Calculated properties

Task: estimate the DLPNO-CCSD(T)/CBS//B3LYP-D4 plus ωB97M-V/SMD solvation result for the aqueous cleavage of the Si-H bond of SiH2(CH3)-H (a cluster model of hydrogen-rich SiC or SiCO) by HF (3 further explicit waters, etchant at 1 mol/L, direct path with no adduct) (remark: this method missed its lab check).
Answer: Gibbs energy barrier at 25 °C (largest rise from the reactants or any minimum reached first) 110.2 kJ/mol and log10 of the Eyring rate per bond in s⁻¹ (25 °C, 1 mol/L of etchant) -6.5

Q: What does r2SCAN-D4/SMD//B3LYP-D4 give for the aqueous cleavage of the Ge-Ge bond of Ge(OGeH3)3-GeH3 (a cluster model of germanium under its native oxide) by HF (3 further explicit waters, etchant at 1 mol/L, associative path) (remark: this method missed its lab check; ωB97M-V's barriers for Ge and SiGe are far above those from measured etch rates)?
A: The Gibbs energy barrier at 25 °C (largest rise from the reactants or any minimum reached first) is 150.2 kJ/mol and the log10 of the Eyring rate per bond in s⁻¹ (25 °C, 1 mol/L of etchant) is -13.5.

Task: estimate the r2SCAN-D4/SMD//B3LYP-D4 result for the aqueous cleavage of the Si-Si bond of SiF3-Si(SiH3)(GeH3)2 (a cluster model of SiGe) by OH⁻ (3 further explicit waters, etchant at 1 mol/L, associative path) (remark: this method missed its lab check).
Answer: Gibbs energy barrier at 25 °C (largest rise from the reactants or any minimum reached first) 40.6 kJ/mol and log10 of the Eyring rate per bond in s⁻¹ (25 °C, 1 mol/L of etchant) 5.7

Task: estimate the LC-ωPBE-D3(BJ)/SMD//B3LYP-D4 result for the attack of aqueous HF$_2$⁻ that breaks the Si–Si bond of the Si cluster model SiH$_3$-SiH$_3$ (6 further explicit waters, etchant at 1 mol/L, an alternative to the lowest path found, associative path) (remark: this method missed its lab check).
Answer: Gibbs energy barrier at 25 °C (largest rise from the reactants or any minimum reached first) 115.1 kJ/mol

Q: What does ωB97M-V/C-PCM//B3LYP-D4 give for H$_3$PO$_4$-promoted Si–O bond cleavage by water in the zirconium silicate cluster Si(OH)$_3$-OZr(OH)$_3$ in aqueous solution (3 further explicit waters, etchant at 1 mol/L, associative path) (remark: this method missed its lab check; the metal has fewer neighbors than in many solids, so may react far more easily than its film; the metal may hold too few waters; forms with a further bridge, which can be much lower, were left out)?
A: The Gibbs energy barrier at 25 °C (largest rise from the reactants or any minimum reached first) is 85.5 kJ/mol and the log10 of the Eyring rate per bond in s⁻¹ (25 °C, 1 mol/L of etchant) is -2.2.

Q: What does r2SCAN-D4/SMD//B3LYP-D4 give for the aqueous cleavage of the Ge-O bond of Ge(GeH3)3-OH (a cluster model of germanium) by water (3 further explicit waters, in pure water, associative path) (remark: this method missed its lab check)?
A: The Gibbs energy barrier at 25 °C (largest rise from the reactants or any minimum reached first) is 99.6 kJ/mol and the log10 of the Eyring rate per bond in s⁻¹ (25 °C, in pure water) is -4.7.

Task: estimate the ωB97M-V/C-PCM//B3LYP-D4 result for Ge–N bond cleavage in GeF$_3$-NH$_2$ (a cluster model of an oxidized germanium nitride surface) by OH⁻ in aqueous solution (3 further explicit waters, etchant at 1 mol/L, an alternative to the lowest path found, associative path) (remark: this method missed its lab check).
Answer: Gibbs energy barrier at 25 °C (largest rise from the reactants or any minimum reached first) 43.9 kJ/mol

Q: What does ωB97M-V/C-PCM//B3LYP-D4 give for cleavage of the Si–C bond of Si(OH)$_2$F–CH$_3$, a molecular model of a low-κ organosilicate dielectric, by a pair of HF molecules in water (3 further explicit waters, etchant at 1 mol/L, its parts already together, associative path) (remark: this method missed its lab check; B3LYP-D4 and ωB97M-V disagree, so the saddle may be misplaced)?
A: The Gibbs energy barrier at 25 °C (largest rise from the reactants or any minimum reached first) is 143.9 kJ/mol and the log10 of the Eyring rate per bond in s⁻¹ (25 °C, 1 mol/L of preassociated etchant) is -12.4.

Task: estimate the ωB97M-V/SMD//B3LYP-D4 result for Si–N bond scission by N(CH$_3$)$_4$⁺/OH⁻ in water for the SiH(OH)$_2$-NHSiH$_3$ cluster model of silicon nitride (3 further explicit waters, etchant at 1 mol/L, its parts already together, associative path) (remark: this method missed its lab check; ωB97M-V's Si-N barriers are far below those from measured etch rates).
Answer: Gibbs energy barrier at 25 °C (largest rise from the reactants or any minimum reached first) 61.2 kJ/mol and log10 of the Eyring rate per bond in s⁻¹ (25 °C, 1 mol/L of preassociated etchant) 2.1

Q: What does LC-ωPBE-D3(BJ)/SMD//B3LYP-D4 give for the aqueous oxidation of the Si-Sb bond of Si(OH)3-SbH2 (a cluster model of antimony-doped silicon) by peracetic acid (3 further explicit waters, etchant at 1 mol/L, a third alternative to the lowest path found, multistep oxidation) (remark: this method missed its lab check; rough, as a constrained structure stands in for a saddle)?
A: The Gibbs energy barrier at 25 °C (largest rise from the reactants or any minimum reached first) is 107.2 kJ/mol.

Q: What does r2SCAN-D4/SMD//B3LYP-D4 give for Sc–O bond cleavage in ScF$_2$(H$_2$O)-OSc(OH)$_2$(H$_2$O) (a cluster model of Sc$_2$O$_3$) by OH⁻ in aqueous solution (3 further explicit waters, etchant at 1 mol/L, hydrolysis) (remark: this method missed its lab check; the metal has fewer neighbors than in many solids, so may react far more easily than its film; the metal may hold too few waters; ωB97M-V's barriers on metals are below measured ones; forms with a further bridge, which can be much lower, were left out)?
A: The Gibbs energy barrier at 25 °C (largest rise from the reactants or any minimum reached first) is 34.9 kJ/mol and the log10 of the Eyring rate per bond in s⁻¹ (25 °C, 1 mol/L of etchant) is 6.7.

Q: What does r2SCAN-D4/SMD//B3LYP-D4 give for the aqueous cleavage of the Si-H bond of SiH-H on an edge of a ten-atom cage cut from silicon and capped with H, as on a (100) face (a cluster model of silicon) by HF with H3O⁺ (3 further explicit waters, etchant at 1 mol/L, its parts already together, direct path with no adduct) (remark: this method missed its lab check)?
A: The Gibbs energy barrier at 25 °C (largest rise from the reactants or any minimum reached first) is 91.7 kJ/mol and the log10 of the Eyring rate per bond in s⁻¹ (25 °C, 1 mol/L of preassociated etchant) is -3.3.

Q: What does ωB97M-V/C-PCM//B3LYP-D4 give for SiH$_3$-SiH$_3$ + H2O in water, Si-Si bond cleavage (cluster model of silicon) (1 further explicit water, in pure water, direct path with no adduct) (remark: this method missed its lab check)?
A: The Gibbs energy barrier at 25 °C (largest rise from the reactants or any minimum reached first) is 157.3 kJ/mol and the log10 of the Eyring rate per bond in s⁻¹ (25 °C, in pure water) is -14.8.

Q: What does r2SCAN-D4/SMD//B3LYP-D4 give for the aqueous cleavage of the Si-Si bond of SiH(SiH3)2-SiH3 (a cluster model of silicon) by HF2⁻ (2 further explicit waters, etchant at 1 mol/L, associative path) (remark: this method missed its lab check)?
A: The Gibbs energy barrier at 25 °C (largest rise from the reactants or any minimum reached first) is 109.8 kJ/mol and the log10 of the Eyring rate per bond in s⁻¹ (25 °C, 1 mol/L of etchant) is -6.4.

Task: estimate the PBE0-D3(BJ)/SMD//B3LYP-D4 result for aqueous hydrolytic cleavage of the Si-O bond of Si(OSiH$_3$)$_2$F-OSiH$_3$ (SiO$_2$ cluster model) with acetic acid assistance (3 further explicit waters, etchant at 1 mol/L, associative path) (remark: this method missed its lab check).
Answer: Gibbs energy barrier at 25 °C (largest rise from the reactants or any minimum reached first) 61.8 kJ/mol and log10 of the Eyring rate per bond in s⁻¹ (25 °C, 1 mol/L of etchant) 2.0

Q: What does LC-ωPBE-D3(BJ)/SMD//B3LYP-D4 give for the aqueous cleavage of the Si-N bond of Si(SiH3)2(NH2)-NHSiH3 (a cluster model of silicon-rich nitride) by F⁻ (3 further explicit waters, etchant at 1 mol/L, associative path) (remark: this method missed its lab check; rough, as its top isn't a saddle; ωB97M-V's Si-N barriers are far below those from measured etch rates)?
A: The Gibbs energy barrier at 25 °C (largest rise from the reactants or any minimum reached first) is 88.2 kJ/mol and the log10 of the Eyring rate per bond in s⁻¹ (25 °C, 1 mol/L of etchant) is -2.7.